Formula  Case  Functional  Remark  Relative energy ΔE of the reactant complex (free gas + empty glass = 0) [eV]
SiO2 (amorphous, Si:OH = 6:1, model formula Si36O75H6)  reaction Si-O + H2O → Si-OH + H-O of one molecule with one Si-O bond, for one 1.63 Å Si–O bond chosen for its low-energy transition state, attacked Si coordinated by 4 O, leaving O by 2 Si, Si–O–Si angle 138°  PBE0-D3(BJ) on r2SCAN+rVV10 geometries  not checked against measurements; the glass is a bond-switching model  -0.33
hydrogenated amorphous silicon carbide (SiC:H) with 42% H (modelled as Si40C44H60)  reaction Si-Si + H2 → Si-H + H-Si of one molecule with one Si-Si bond, at one 2.4 Å bond picked for a low transition state, with the attacked Si bonded to 3 C and 1 Si, and the leaving Si to 3 C and 1 Si at angles of 96°, 101° and 118° to the bond  r2SCAN on r2SCAN+rVV10 geometries  not checked against measurements; the glass is a bond-switching model  -0.01
amorphous Y2O3  reaction Y-O + H2O → Y-OH + H-O of one molecule with one Y-O bond, at one 2.27 Å bond picked for a low product and as typical, with the attacked Y bonded to 7 O, and the leaving O to 4 Y at angles of 93°, 123° and 133° to the bond  PBE0-D3(BJ) on r2SCAN+rVV10 geometries  not checked against measurements; a learned potential made the glass; other bonds change too; the search is unsure in glasses with a metal  0.36
organosilicate glass (SiCOH) with CH2 as a quarter of its bridges (modelled as Si32C16O48H32)  reaction Si-C + HCl → Si-Cl + H-C of one molecule with one Si-C bond, at one 1.9 Å bond picked for a low product, with the attacked Si bonded to 1 O and 3 C, and the leaving C to 2 H and 2 Si at angles of 108°, 109° and 117° to the bond  rev-vdW-DF2 on r2SCAN+rVV10 geometries  not checked against measurements; the glass is a bond-switching model  -0.13
amorphous Ta2O5  reaction Ta-O + HF → Ta-F + H-O of one molecule with one Ta-O bond, at one 2.01 Å bond picked for a low transition state, with the attacked Ta bonded to 5 O, and the leaving O to 3 Ta at angles of 100° and 141° to the bond  r2SCAN+rVV10  not checked against measurements; a learned potential made the glass; the search is unsure in glasses with a metal  -0.70
amorphous SiOCN (hydrogen content 11 at.%, cell composition Si40O40N18C10H14)  reaction Si-O + HF → Si-F + H-O of one molecule with one Si-O bond, for one reaction site picked to give a low-energy product, where O joining 2 Si at 144° is displaced from Si bonded to 3 O and 1 C, breaking a 1.64 Å bond  PBE0-D3(BJ) on r2SCAN+rVV10 geometries  not checked against measurements; the glass is a bond-switching model  0.51
methylated silica glass (SiCOH) with equal numbers of methyl groups and Si atoms (simulation cell Si22C22O33H66)  reaction Si-CH3 + H2 → Si-H + CH4 of one molecule with one Si-CH3 bond, single typical site: bond length 1.84 Å, Si under attack with 3 O and 1 C neighbors, departing C with 3 H and 1 Si neighbors and angles to the bond of 111°, 111° and 111°  rev-vdW-DF2 on r2SCAN+rVV10 geometries  not checked against measurements; the glass is a bond-switching model  -0.12
Si-rich a-SiN:H with 13 at.% H (Si52N56H16 model)  reaction Si-N + H2O → Si-OH + H-N of one molecule with one Si-N bond, for cleavage of one 1.78 Å bond selected for a low saddle-point energy, between the attacked Si (bonded to 3 N, 1 Si) and the leaving N (bonded to 3 Si, at 103° and 113° to the bond)  r2SCAN on r2SCAN+rVV10 geometries  not checked against measurements; the glass is a bond-switching model  -0.40
amorphous Si36N22C28H54 (SiCN:H, [H] = 39 at.%)  reaction Si-C + HBr → Si-Br + H-C of one molecule with one Si-C bond, single typical site: bond length 1.87 Å, Si under attack with 1 N and 3 C neighbors, departing C with 2 H and 2 Si neighbors and angles to the bond of 105°, 113° and 117°  r2SCAN+rVV10  not checked against measurements; the glass is a bond-switching model  -0.44
SiCO glass without hydrogen (carbon content 9 at.%, represented by Si42C10O64)  reaction Si-C + H2O → Si-OH + H-C of one molecule with one Si-C bond, attack at Si with 2 O and 2 C nearest neighbors, breaking a typical 1.87 Å bond to C, which has 4 Si neighbors and bond angles of 101°, 105° and 127° with that bond  r2SCAN+rVV10  not checked against measurements; the glass is a bond-switching model  0.00
amorphous Y2Si2O7 network  reaction Y-O + H2O → Y-OH + H-O of one molecule with one Y-O bond, one typical site: 2.31 Å bond, attacked Y with 7 O neighbors, leaving O with 1 Si and 2 Y neighbors, angles to the bond 87° and 127°  PBE0-D3(BJ) on r2SCAN+rVV10 geometries  not checked against measurements; a learned potential made the glass; other bonds change too; the search is unsure in glasses with a metal  -0.19
organosilicate glass (SiCOH) with one methyl group to three Si (modelled as Si30C10O55H30)  reaction Si-O + H2 → Si-H + H-O of one molecule with one Si-O bond, at one 1.63 Å bond picked for a low transition state, with the attacked Si bonded to 4 O, and the leaving O to 2 Si at an angle of 126° to the bond  r2SCAN on r2SCAN+rVV10 geometries  not checked against measurements; the glass is a bond-switching model  -0.04
porous organosilica glass (SiCOH) with Me/Si = 2/3 (simulation cell: Si27C18O45H54)  reaction Si-O + HF → Si-F + H-O of one molecule with one Si-O bond, single typical site: bond length 1.63 Å, Si under attack with 3 O and 1 C neighbors, departing O with 2 Si neighbors and a bond angle of 133°  PBE0-D3(BJ) on r2SCAN+rVV10 geometries  not checked against measurements; the glass is a bond-switching model  -0.38
H12Si108 model of a-Si:H with 10% H  reaction Si-Si + H2O → Si-OH + H-Si of one molecule with one Si-Si bond, at one 2.45 Å bond picked for a low transition state, with the attacked Si bonded to 1 H and 3 Si, and the leaving Si to 4 Si at angles of 109°, 119° and 122° to the bond  rev-vdW-DF2 on r2SCAN+rVV10 geometries  not checked against measurements; a learned potential made the glass; some cells of the glass have a lower form  -0.48
amorphous SiBCN with 8% H (modelled as Si28B24N54C8H10)  reaction Si-C + H2 → Si-H + H-C of one molecule with one Si-C bond, at one 1.82 Å bond picked for a low transition state, with the attacked Si bonded to 3 N and 1 C, and the leaving C to 1 B and 2 Si at angles of 106° and 133° to the bond  r2SCAN+rVV10  not checked against measurements; the glass is a bond-switching model; other bonds change too; this glass's gap and easiest reactions may be those of defects; counted from a lower form of the glass  -0.18
amorphous Si4O5N2  reaction Si-N + H2O → Si-OH + H-N of one molecule with one Si-N bond, at one 1.76 Å bond picked as typical, with the attacked Si bonded to 3 O and 1 N, and the leaving N to 3 Si at angles of 111° and 119° to the bond  PBE0-D3(BJ) on r2SCAN+rVV10 geometries  not checked against measurements; a learned potential made the glass  -0.27